{"compound": "reaction PhEt* + O* → cyclo[C(CHCH3)CHCHCHCHCH]* + OH* on Ru(10-11)", "system": "PhEt: ethylbenzene", "method": "harmonic transition-state theory on optB88-vdW//rev-vdW-DF2", "remark": "the same calculation in rev-vdW-DF2 missed its lab check on barriers", "log10 k_fwd (s⁻¹ per site, unit coverages) at 200 °C": 0.4, "log10 k_fwd (s⁻¹ per site, unit coverages) at 300 °C": 2.7, "log10 k_fwd (s⁻¹ per site, unit coverages) at 400 °C": 4.3, "log10 of the site-normalized backward rate constant in s⁻¹ at unit coverages, 300 °C": 1.9}
{"compound": "the reaction Mo(N(CH3)2)4* → Mo(CH3NCH2)(N(CH3)2)3* + H* on Mo(110) precovered with 1.7 N(CH3)2 per nm²", "system": "1.75 nm² cell", "method": "harmonic transition-state theory on rev-vdW-DF2", "remark": "this method missed its lab check on clean surfaces' barriers; may be too fast, as any rise to the separated fragments isn't counted", "log₁₀ of the forward rate constant kf (s⁻¹) at 200 °C": 10.0, "log₁₀ of the forward rate constant kf (s⁻¹) at 300 °C": 10.4, "log₁₀ of the forward rate constant kf (s⁻¹) at 400 °C": 10.7, "log₁₀ of the reaction probability per gas-surface collision at 300 °C, without blocking by the layer": 0.0}
{"compound": "the reaction OH* → H* + O* on Al/Sc-terminated Al3Sc(111)", "method": "harmonic transition-state theory on r²SCAN+rVV10//rev-vdW-DF2", "remark": "the same calculation in rev-vdW-DF2 missed its lab check on barriers", "log₁₀ of the forward rate constant kf (s⁻¹) at 200 °C": 3.7, "log₁₀ of the forward rate constant kf (s⁻¹) at 300 °C": 5.3, "log₁₀ of the forward rate constant kf (s⁻¹) at 400 °C": 6.4, "log10 of the site-normalized backward rate constant in s⁻¹ at unit coverages, 300 °C": -5.4}
{"compound": "the reaction Al(EtCp)* → Al* + (EtCp)* on Al-terminated RuAl(100)", "method": "harmonic transition-state theory on RPBE//rev-vdW-DF2", "remark": "DFT didn't follow the whole path", "log₁₀ of the forward rate constant kf (s⁻¹) at 200 °C": 5.4, "log₁₀ of the forward rate constant kf (s⁻¹) at 300 °C": 6.4, "log₁₀ of the forward rate constant kf (s⁻¹) at 400 °C": 7.2, "log10 of the site-normalized backward rate constant in s⁻¹ at unit coverages, 300 °C": 3.7, "log10 of the reactive sticking coefficient at 300 °C": -10.7}
{"compound": "CH3C(C)CH2* dissociation to CH3C(C)CH* + H* at the (111) surface of nickel", "method": "harmonic transition-state theory on RPBE//rev-vdW-DF2", "log₁₀ of the forward rate constant kf (s⁻¹) at 200 °C": 8.4, "log₁₀ of the forward rate constant kf (s⁻¹) at 300 °C": 9.3, "log₁₀ of the forward rate constant kf (s⁻¹) at 400 °C": 9.9, "log10 of the site-normalized backward rate constant in s⁻¹ at unit coverages, 300 °C": 8.1}
{"compound": "Rh(acac)2 + O → Rh(CH3C(O)CHC(CH2)O)(acac) + OH (all species adsorbed on Rh(211))", "system": "acac: acetylacetonate", "method": "harmonic transition-state theory on optB88-vdW//rev-vdW-DF2", "remark": "the same calculation in rev-vdW-DF2 missed its lab check on barriers; the barrier may be too low, as DFT didn't follow the whole path", "log10 k_fwd (s⁻¹ per site, unit coverages) at 200 °C": 0.3, "log10 k_fwd (s⁻¹ per site, unit coverages) at 300 °C": 2.4, "log10 k_fwd (s⁻¹ per site, unit coverages) at 400 °C": 3.8, "log10 of the site-normalized backward rate constant in s⁻¹ at unit coverages, 300 °C": -1.4}
{"compound": "MoO2(NH3)* dissociation to MoO(NH3)* and O* on the Mo/N termination of β-Mo2N(001)", "method": "harmonic transition-state theory on optB88-vdW//rev-vdW-DF2", "remark": "the same calculation in rev-vdW-DF2 missed its lab check on barriers", "log₁₀ of the forward rate constant kf (s⁻¹) at 200 °C": -2.7, "log₁₀ of the forward rate constant kf (s⁻¹) at 300 °C": -0.1, "log₁₀ of the forward rate constant kf (s⁻¹) at 400 °C": 1.8, "log10 of the site-normalized backward rate constant in s⁻¹ at unit coverages, 300 °C": 10.0}
{"compound": "CH3* dissociation to CH2* + H* at the (111) surface of platinum", "method": "harmonic transition-state theory on r²SCAN+rVV10//rev-vdW-DF2", "remark": "the same calculation in rev-vdW-DF2 missed its lab check on barriers", "log₁₀ of the forward rate constant kf (s⁻¹) at 200 °C": 6.4, "log₁₀ of the forward rate constant kf (s⁻¹) at 300 °C": 7.3, "log₁₀ of the forward rate constant kf (s⁻¹) at 400 °C": 8.0, "log10 of the site-normalized backward rate constant in s⁻¹ at unit coverages, 300 °C": 7.0}
{"compound": "reaction AlH(Cp)* → Al(Cp)* + H* on Al/Co-terminated CoAl(110)", "method": "harmonic transition-state theory on rev-vdW-DF2", "remark": "this method missed its lab check on barriers", "log₁₀ of the forward rate constant kf (s⁻¹) at 200 °C": 12.9, "log₁₀ of the forward rate constant kf (s⁻¹) at 300 °C": 12.9, "log₁₀ of the forward rate constant kf (s⁻¹) at 400 °C": 12.9, "log10 of the site-normalized backward rate constant in s⁻¹ at unit coverages, 300 °C": 8.1}
{"compound": "ethylcyclopentadienyl dissociation to cyclo[C(CHCH3)CHCHCHCH] + H (all species adsorbed on Ir(211))", "method": "harmonic transition-state theory on RPBE//rev-vdW-DF2", "remark": "the barrier may be too low, as DFT didn't follow the whole path", "log₁₀ of the forward rate constant kf (s⁻¹) at 200 °C": 9.1, "log₁₀ of the forward rate constant kf (s⁻¹) at 300 °C": 9.8, "log₁₀ of the forward rate constant kf (s⁻¹) at 400 °C": 10.2, "log10 of the site-normalized backward rate constant in s⁻¹ at unit coverages, 300 °C": 6.9}
{"compound": "*SiHCl → *SiCl + *H on the Si/Ti-terminated Ti5Si3(0001) facet", "method": "harmonic transition-state theory on RPBE//rev-vdW-DF2", "remark": "the program warned about an electronic state; its magnetic state may differ from rev-vdW-DF2's; the barrier may be too low, as DFT didn't follow the whole path", "log₁₀ of the forward rate constant kf (s⁻¹) at 200 °C": 4.7, "log₁₀ of the forward rate constant kf (s⁻¹) at 300 °C": 6.2, "log₁₀ of the forward rate constant kf (s⁻¹) at 400 °C": 7.2}
{"compound": "Ni(CH2CHCH2)(CH2CHCH)* → Ni(CH2CHCH2)* + CH2CHCH* on Ni/Si-terminated NiSi(111)", "method": "harmonic transition-state theory on r²SCAN+rVV10//rev-vdW-DF2", "remark": "the same calculation in rev-vdW-DF2 missed its lab check on barriers", "log₁₀ of the forward rate constant kf (s⁻¹) at 200 °C": 12.4, "log₁₀ of the forward rate constant kf (s⁻¹) at 300 °C": 12.4, "log₁₀ of the forward rate constant kf (s⁻¹) at 400 °C": 12.4, "log10 of the site-normalized backward rate constant in s⁻¹ at unit coverages, 300 °C": 7.2}
{"compound": "the reaction AlCl2F* → AlClF* + Cl* on Al-terminated Al3Ta(110)", "method": "harmonic transition-state theory on r²SCAN+rVV10//rev-vdW-DF2", "remark": "the same calculation in rev-vdW-DF2 missed its lab check on barriers", "log₁₀ of the forward rate constant kf (s⁻¹) at 200 °C": 5.2, "log₁₀ of the forward rate constant kf (s⁻¹) at 300 °C": 6.5, "log₁₀ of the forward rate constant kf (s⁻¹) at 400 °C": 7.5, "log10 of the site-normalized backward rate constant in s⁻¹ at unit coverages, 300 °C": 11.8, "log10 of the reactive sticking coefficient at 300 °C": 0.0}
{"compound": "TiHF3(ads) → TiF3(ads) + H(ads) on Al-terminated γ-TiAl(110)", "method": "harmonic transition-state theory on r²SCAN+rVV10//rev-vdW-DF2", "remark": "the same calculation in rev-vdW-DF2 missed its lab check on barriers; the saddle is mainly another motion than the bond's breaking; the slab's lower magnetic state isn't used", "log₁₀ of the forward rate constant kf (s⁻¹) at 200 °C": 7.3, "log₁₀ of the forward rate constant kf (s⁻¹) at 300 °C": 8.4, "log₁₀ of the forward rate constant kf (s⁻¹) at 400 °C": 9.1}
{"compound": "the reaction CH3C* → CH3* + C* on Al/Ni-terminated NiAl(110)", "method": "harmonic transition-state theory on optB88-vdW//rev-vdW-DF2", "remark": "the same calculation in rev-vdW-DF2 missed its lab check on barriers", "log₁₀ of the forward rate constant kf (s⁻¹) at 200 °C": -1.9, "log₁₀ of the forward rate constant kf (s⁻¹) at 300 °C": 0.7, "log₁₀ of the forward rate constant kf (s⁻¹) at 400 °C": 2.6, "log10 of the site-normalized backward rate constant in s⁻¹ at unit coverages, 300 °C": 7.1}
{"compound": "surface reaction MoOCl4* + SiCl3* ⟶ MoOCl3* + SiCl4* on the Si-terminated Mo3Si(110) slab", "method": "harmonic transition-state theory on RPBE//rev-vdW-DF2", "log10 k_fwd (s⁻¹ per site, unit coverages) at 200 °C": 1.3, "log10 k_fwd (s⁻¹ per site, unit coverages) at 300 °C": 3.2, "log10 k_fwd (s⁻¹ per site, unit coverages) at 400 °C": 4.6, "log10 of the site-normalized backward rate constant in s⁻¹ at unit coverages, 300 °C": 8.0}
{"compound": "CH2CH2OH* dissociation to CH2CHOH* + H* at the (111) surface of copper", "method": "harmonic transition-state theory on RPBE//rev-vdW-DF2", "log₁₀ of the forward rate constant kf (s⁻¹) at 200 °C": 4.8, "log₁₀ of the forward rate constant kf (s⁻¹) at 300 °C": 6.3, "log₁₀ of the forward rate constant kf (s⁻¹) at 400 °C": 7.4, "log10 of the site-normalized backward rate constant in s⁻¹ at unit coverages, 300 °C": 5.0}
{"compound": "SiF2N(CH3)2* dissociation to N(CH3)2* + SiF2* on CoSi2(111)-Si", "method": "harmonic transition-state theory on optB88-vdW//rev-vdW-DF2", "remark": "the same calculation in rev-vdW-DF2 missed its lab check on barriers", "log₁₀ of the forward rate constant kf (s⁻¹) at 200 °C": 4.0, "log₁₀ of the forward rate constant kf (s⁻¹) at 300 °C": 5.6, "log₁₀ of the forward rate constant kf (s⁻¹) at 400 °C": 6.8, "log10 of the site-normalized backward rate constant in s⁻¹ at unit coverages, 300 °C": 10.7}
{"compound": "TaNBr3* dissociation into TaBr3* and N* on the N-terminated ε-TaN(10-11) surface", "method": "harmonic transition-state theory on rev-vdW-DF2", "remark": "this method missed its lab check on barriers; the saddle has no imaginary mode on a rigid slab; the barrier may be too low, as DFT didn't follow the whole path", "log₁₀ of the forward rate constant kf (s⁻¹) at 200 °C": -5.2, "log₁₀ of the forward rate constant kf (s⁻¹) at 300 °C": -2.0, "log₁₀ of the forward rate constant kf (s⁻¹) at 400 °C": 0.2, "log10 of the site-normalized backward rate constant in s⁻¹ at unit coverages, 300 °C": 5.5}
{"compound": "the reaction CHNH* → CH* + NH* on Mo/Si-terminated tetragonal MoSi2(110)", "method": "harmonic transition-state theory on RPBE//rev-vdW-DF2", "log₁₀ of the forward rate constant kf (s⁻¹) at 200 °C": 1.3, "log₁₀ of the forward rate constant kf (s⁻¹) at 300 °C": 3.5, "log₁₀ of the forward rate constant kf (s⁻¹) at 400 °C": 5.0, "log10 of the site-normalized backward rate constant in s⁻¹ at unit coverages, 300 °C": -6.1}
{"compound": "CHNH* dissociation into HCN* and H* on the Si-terminated C49-TiSi2(021) surface (a < c < b)", "method": "harmonic transition-state theory on RPBE//rev-vdW-DF2", "log₁₀ of the forward rate constant kf (s⁻¹) at 200 °C": 3.4, "log₁₀ of the forward rate constant kf (s⁻¹) at 300 °C": 5.1, "log₁₀ of the forward rate constant kf (s⁻¹) at 400 °C": 6.2, "log10 of the site-normalized backward rate constant in s⁻¹ at unit coverages, 300 °C": 4.5}
{"compound": "reaction H2O* + F* → HF* + OH* on Si-terminated tetragonal WSi2(112)", "method": "harmonic transition-state theory on r²SCAN+rVV10//rev-vdW-DF2", "remark": "the same calculation in rev-vdW-DF2 missed its lab check on barriers; the surface itself rearranges", "log10 k_fwd (s⁻¹ per site, unit coverages) at 200 °C": 4.8, "log10 k_fwd (s⁻¹ per site, unit coverages) at 300 °C": 5.9, "log10 k_fwd (s⁻¹ per site, unit coverages) at 400 °C": 6.7, "log10 of the site-normalized backward rate constant in s⁻¹ at unit coverages, 300 °C": 10.7}
{"compound": "reaction SiOCH(CH2N(CH3)2)(CH3)* → dmap* + Si* on Ni-terminated δ-Ni2Si(100) (axes b < a < c)", "system": "dmap: 1-dimethylamino-2-propoxide", "method": "harmonic transition-state theory on RPBE//rev-vdW-DF2", "remark": "the saddle has no imaginary mode on a rigid slab", "log₁₀ of the forward rate constant kf (s⁻¹) at 200 °C": -1.3, "log₁₀ of the forward rate constant kf (s⁻¹) at 300 °C": 1.1, "log₁₀ of the forward rate constant kf (s⁻¹) at 400 °C": 2.9}
{"compound": "dissociation of adsorbed RuO(OH) into adsorbed RuO and adsorbed OH on the Ru/Si-terminated (110) surface of CsCl-type RuSi", "method": "harmonic transition-state theory on optB88-vdW//rev-vdW-DF2", "remark": "the same calculation in rev-vdW-DF2 missed its lab check on barriers", "log₁₀ of the forward rate constant kf (s⁻¹) at 200 °C": 6.1, "log₁₀ of the forward rate constant kf (s⁻¹) at 300 °C": 7.3, "log₁₀ of the forward rate constant kf (s⁻¹) at 400 °C": 8.1, "log10 of the site-normalized backward rate constant in s⁻¹ at unit coverages, 300 °C": 7.5}